Compound	Symmetry	System	lab value	Theory	Remark	Result
ordered Sn0.4Si0.6C	R3m	(10-10) biaxial strain, ε = +2%	-	MACE-MPA-0 (machine-learned potential)	-	ΔE vs. the undeformed cell 11.04 meV per atom; avg. in-plane stress (+ = tension) 6.701 GPa
O5 Sn1 W1	Pm	-	-	PBE	doubtful	me* 0.53 m₀
Eu2 Li1 Sn7	P-4m2	-	-	PBE+U	-	unit-cell parameter a 4.572 Å; unit-cell edge length c 14.44 Å
Cd1 Ga1 O8 Sc3 Zn1	R3m	-	-	r²SCAN+D3(BJ)	-	G_Hill 63.67 GPa; modulus of elasticity (Hill average) 169.5 GPa; C11 274.4 GPa; C12 130.1 GPa; C13 108.0 GPa
Ge2 Te5 Ti2	P-3m1	-	-	PBE	-	mean density of states in a window of roughly ±0.2 eV centred on EF 0.714 states/eV per atom
ordered TlGaS0.5Se1.5	P3m1	at p = 1 GPa	-	PBE+D3(BJ)	-	unit-cell parameter a 3.885 Å; unit-cell edge length c 15.78 Å; mass density 6.579 g/cm^3; ⟨dNN⟩ 2.561 Å; shortest center-to-vertex distance in the Ga coordination polyhedron 2.508 Å; largest Ga–ligand distance in the first coordination shell 2.618 Å
BiTaC2	P3m1	-	-	PBE+D3(BJ)	-	mass density 10.04 g/cm^3; ⟨dNN⟩ 2.187 Å; unit-cell parameter a 3.611 Å; unit-cell edge length c 12.13 Å; first-shell ⟨d⟩ at the Ta site 2.127 Å
I2 Mg1	P63mc	-	-	PBE+D3(BJ)	without LO-TO splitting	ω_max(Γ) 292 cm⁻¹
Li2 S4 Sb1 Sc1	C2/m	-	-	r²SCAN	-	formation enthalpy -1.4 eV per atom
ordered In0.5Ga1.5O3	R3	(0001) biaxial strain, ε = -2.4%	-	PBEsol	-	perpendicular strain ε⊥ along the (0001) normal 2.047 %
Co1 Fe2 Mn1	P2/m	(001) biaxial strain, ε = +2%	-	r²SCAN	-	magnetic moment 2.6 μB/atom
Ge1 Se1	-	two-dimensional structure	-	PBE	-	CBM depth below vacuum 3.4 eV
Zr4S4SeTe3	R3m	-	-	PET-MAD-S 1.6 (machine-learned potential)	-	lowest optical phonon frequency at Γ (imaginary shown as negative) 58.41 cm⁻¹
C3 Ge2 Pb5	I-4m2	at p = 3 GPa	-	PBE	-	unit-cell parameter a 3.623 Å; unit-cell edge length c 35.14 Å; mass density 8.765 g/cm^3; ⟨dNN⟩ 2.467 Å; first-shell ⟨d⟩ at the Pb site 2.468 Å
ZrGeO4	Cmmm	-	-	PBE	doubtful	mean clamped-ion dielectric constant 4.968; directionally averaged long-wavelength refractive index 2.229
WVS2Te2	P3m1	-	-	r²SCAN+rVV10	-	magnetic moment 0.1 μB/atom
ordered W0.25Mo0.75Se0.5Te1.5	Pm	(001) biaxial strain, ε = +1%	-	rev-vdW-DF2	-	volume per atom 25 Å^3/atom
As1 P1 S8 Sb2	-	two-dimensional structure	-	r²SCAN	-	⟨dNN⟩ 2.158 Å; distance between the outermost atomic planes 4.117 Å; unit-cell parameter a 5.767 Å; b-axis lattice constant 8.595 Å; first-shell ⟨d⟩ at the S site 2.114 Å
beta-Mg3As2	P-3m1	-	-	r²SCAN	-	lowest optical phonon frequency at Γ (imaginary shown as negative) 112.8 cm⁻¹
NiAs-type TiSb	P63/mmc	-	formation enthalpy = -140.6 kJ/mol (combustion calorimetry)	PBEsol	-	formation enthalpy -0.5 eV per atom
D022 NbAl3	-	-	-	LDA	-	volume per atom 15 Å^3/atom
Cu1 La1 Zn1	Imm2	-	-	PBE+D3(BJ)	-	bulk modulus B 66 GPa
W2MoO9	Cmmm	-	-	HSE06@PBE	-	calculated direct band gap 2.633 eV
I2 Nb1 O1	C2	-3% strain along the [001] axis, no transverse cell relaxation	-	MACE-MPA-0+D3(BJ) (machine-learned potential)	-	ΔE vs. the undeformed cell 5.931 meV per atom; uniaxial tensile stress (negative in compression) -2.320 GPa